DFT results

PBEsol predicts that a two-dimensional (2D) nanosheet of Al<sub>3</sub>BN<sub>4</sub> has an electron affinity of 2.44 eV. PBE predicts that orthorhombic Ba<sub>2</sub>OI<sub>2</sub> (space group Ibam, No. 72) has an effective mass of electrons of 0.56 m_e. r²SCAN predicts that rhombohedral InB<sub>3</sub>P<sub>2</sub>Sb<sub>2</sub>(11-20) (space group R3m, No. 160) (7.4-Å-thick slab) has a valence band maximum below the vacuum level of 5.11 eV. PBE predicts that rhombohedral ordered AlP<sub>0.75</sub>As<sub>0.25</sub>(11-20) (space group R3m, No. 160) (9.8-Å-thick slab) has an electron affinity of 4.62 eV.